Calculated properties

r²SCAN run on strontium calcium tin oxide Sr₂CaSn₃O₉ (space group P4/mmm), at 4.5 GPa finished: CBM effective mass = 0.25 m₀
optB88-vdW run on CuLiIBr (space group P3m1) finished: CBM effective mass = 0.23 m₀
r²SCAN run on rock-salt BaSe finished: CBM effective mass = 0.41 m₀
PBE run on LaGa3B4O12 (space group R32) finished: CBM effective mass = 0.65 m₀
PBEsol run on Sr2CaMoO6 (space group Fm-3m), at 4 GPa finished: CBM effective mass = 0.79 m₀
GFN1-xTB (tight binding) run on ordered Mo₀.₅W₀.₅Se₂ (space group P-3m1), +2.4% uniaxial strain along [11-20] finished: CBM effective mass = 0.98 m₀
mBJ run on anatase-type SnO₂ (space group I4₁/amd), on the lattice of ZrO2 finished: CBM effective mass = 0.27 m₀; vs experimental value: unstrained SnO2 (P42/mnm): electron mass = 0.3 m_e (density-of-states)
LDA run on rubidium lanthanum fluoride RbLaF₄ (space group R-3m), -0.8% biaxial strain in the (0001) plane (remark: doubtful) finished: CBM effective mass = 8.63 m₀
PBE run on potassium gold oxide KAuO₂ (space group Cmcm), +2% uniaxial strain along [001] (remark: doubtful: the k-points may have missed a band edge, or a crossing of bands) finished: CBM effective mass = 1.22 m₀
PBEsol run on lead tin niobium oxide Pb₄Sn₂Nb₂O₁₃ (space group Imm2) finished: CBM effective mass = 0.35 m₀
r2SCAN+D3(BJ) run on B₂NP (space group Amm2), at 3 GPa finished: CBM effective mass = 0.39 m₀
PBE+D3(BJ) run on 1T-HfSe₂ (space group P-3m1), +3% biaxial strain in the (0001) plane finished: CBM effective mass = 0.54 m₀
LDA run on TiSi2O6 (space group C222), -1.2% biaxial strain in the (100) plane (remark: doubtful) finished: CBM effective mass = 2.62 m₀
PBE+D3(BJ) run on cesium copper bromide CsCu₂Br₃ (space group Cmcm) finished: CBM effective mass = 0.32 m₀
PBEsol run on LiNbO3-type ZnGeO3 (space group R3c), -1% biaxial strain in the (0001) plane finished: CBM effective mass = 0.23 m₀
PBEsol run on Al₂Ga₄ScYN₈ (space group I-4m2) finished: CBM effective mass = 0.23 m₀
LDA run on molybdenum telluride MoTe₂, 2D form finished: CBM effective mass = 0.58 m₀
r²SCAN run on SrPbTi2O6 (space group P4/mmm), +2% biaxial strain in the (001) plane (remark: doubtful) finished: CBM effective mass = 0.70 m₀
PBE run on Al₃InP₂As₂ (space group R3m), -1.5% biaxial strain in the (0001) plane finished: CBM effective mass = 0.34 m₀
PBEsol run on InScSi₂O₇ (space group C2), at 6 GPa finished: CBM effective mass = 0.52 m₀
PBEsol run on HfSiC₂ (space group P6₃mc) finished: CBM effective mass = 0.30 m₀
r²SCAN run on indium gallium aluminum nitride InGaAl₂N₄ (space group P-6m2) finished: CBM effective mass = 0.19 m₀
PBEsol run on yavapaiite-type BaGeP2O8 (space group C2/m) finished: CBM effective mass = 0.64 m₀
rev-vdW-DF2 run on ZrSSe (space group P3m1) finished: CBM effective mass = 0.54 m₀
r2SCAN+rVV10 run on SrSnBr4 (space group P4/nmm), at 4 GPa finished: CBM effective mass = 0.48 m₀
PBEsol run on YSi2NbO8 (space group I-4m2) (remark: doubtful) finished: CBM effective mass = 2.08 m₀
PBEsol run on hafnium tin oxide Hf₂Sn₃O₁₀ (space group Cmmm) finished: CBM effective mass = 0.31 m₀
PBEsol run on Ag2TaNbO6 (space group C2) (remark: doubtful: the cells may differ in a second way, such as a distortion that only some of them made, so their differences needn't come from the stated change) finished: CBM effective mass = 0.74 m₀
PBE run on Bi2ScAlO6 (space group P4/mmm) finished: CBM effective mass = 0.17 m₀
LDA run on beta-Pb₃P₂O₈ (space group R-3m), +2% biaxial strain in the (11-20) plane finished: CBM effective mass = 0.52 m₀
r²SCAN run on barium zirconium titanium oxide Ba₂ZrTiO₆ (space group Pmm2), +1.5% uniaxial strain along [001] finished: CBM effective mass = 0.83 m₀
r2SCAN+rVV10 run on hafnium chloride HfCl₄ (space group P2/c) finished: CBM effective mass = 2.60 m₀